Calculations on a (010) slab of Ca5Nb3O12 (space group P21/c, monoclinic) with r²SCAN yield a surface energy γ of 1.05 J m-2.

With r²SCAN, we obtain for a (01-12) slab of BaSnGe (space group P-3m1, trigonal) a surface energy γ of 0.52 J m-2.

Calculations on the (113) surface of Mn6GeSi (space group P4/mmm) with r²SCAN yield a surface energy γ of 1.77 J m-2.

With r²SCAN, we obtain for a (0001) slab of NaBaTaReO6 (space group P63mc, hexagonal) (remark: may be polar) a surface energy γ of 1.49 J m-2.

Calculations on the (10-11) surface of KLaVWO6 (space group R-3) with r²SCAN yield a surface energy γ of 1.22 J m-2.

With r²SCAN, we obtain for a (110) slab of sodium hexafluorophosphate (space group Fm-3m, cubic) a surface energy γ of 0.22 J m-2.

With r²SCAN+rVV10, we obtain for a (01-18) slab of Th4AuAs3 (space group R-3m, rhombohedral) a surface energy γ of 1.12 J m-2.

Calculations on a (111) slab of NaV4S8 (space group Cm, monoclinic) with r²SCAN yield a surface energy γ of 0.23 J m-2.

Calculations on the (10-12) surface of Ra2Ba3AuSb3 (space group P63/mcm) with r²SCAN yield a surface energy γ of 0.49 J m-2.

With r²SCAN+rVV10, we obtain for a (110) slab of CsVSe2 (space group I-42d, tetragonal) a surface energy γ of 0.34 J m-2.

Calculations on the (310) surface of TaV5C3 (space group C2/m) with r²SCAN yield a surface energy γ of 2.79 J m-2.

With r²SCAN, we obtain for a (100) slab of cadmium diarsenide (space group I4122, tetragonal) a surface energy γ of 0.54 J m-2.

Calculations on a (103) slab of SrCaVWO6 (space group P-1, triclinic) with r²SCAN yield a surface energy γ of 1.49 J m-2.

With r²SCAN+rVV10, we obtain for a (201) slab of GdBrCl (space group Pm, monoclinic) a surface energy γ of 0.25 J m-2.

With r²SCAN, we obtain for the (10-11) surface of La2MoO6 (space group P-3m1) a surface energy γ of 0.59 J m-2.

Calculations on a (112) slab of NaAl(SeO4)2 (space group C2/m, monoclinic) with r²SCAN yield a surface energy γ of 0.38 J m-2.

With r²SCAN+rVV10, we obtain for a (11-1) slab of LiOH·H2O (space group C2/m, monoclinic) a surface energy γ of 0.41 J m-2.

Calculations on a (100) slab of thorium sesquiselenide (space group Pnma, orthorhombic) with r²SCAN yield a surface energy γ of 0.78 J m-2.

Calculations on a (221) slab of Cu3In3Ga2P2S6 (space group P-42c, tetragonal) with r²SCAN+rVV10 (remark: may be polar) yield a surface energy γ of 0.89 J m-2.

Calculations on a (100) slab of Zn6SbAs3 (space group Ia-3, cubic) with r²SCAN+rVV10 yield a surface energy γ of 0.64 J m-2.

Calculations on a (02-27) slab of BaSrVWO6 (space group R-3, rhombohedral) with r²SCAN yield a surface energy γ of 1.07 J m-2.

With r²SCAN, we obtain for a (100) slab of BaGeAs2 (space group I-42d, tetragonal) a surface energy γ of 0.60 J m-2.

Calculations on a (110) slab of manganese monosilicide (space group P4/mmm, tetragonal) with r²SCAN yield a surface energy γ of 1.14 J m-2.

With r²SCAN, we obtain for a (010) slab of Cu2Au5Al (space group Pbam, orthorhombic) a surface energy γ of 1.14 J m-2.